DFT results

Formula; Symmetry; System; Theory; Surface energy [J m-2]
Hf5GaSn3(10-10) slab; P63/mcm; -; r²SCAN; 1.5
CePd2As2(105) slab; I4/mmm; -; r²SCAN; 0.8
SrTi2O5(001) slab; Pmmn; -; r²SCAN; 0.8
Au2TiAl(311) slab; Fm-3m; -; r²SCAN; 1.4
BeSiAsP; I212121; (100) surface; r2SCAN+rVV10; 1.4
Ag2Al2Te3Se(001) slab; C2; -; r2SCAN+rVV10; 0.5
CeRh3B2(11-21) slab; P6/mmm; -; r²SCAN; 1.9
Nb2VC2(10-1) slab; C2/c; -; r²SCAN; 2.1
MnAs2O6(10-12) slab; P-31m; -; r²SCAN; 0.9
ordered Mg0.2Cd0.8Te(100) slab; I-4m2; -; r²SCAN; 0.3
Mg2Co3Si(0001) slab; P63/mmc; -; r²SCAN; 1.8
UPtZn(112) slab; Pnma; -; r²SCAN; 1.4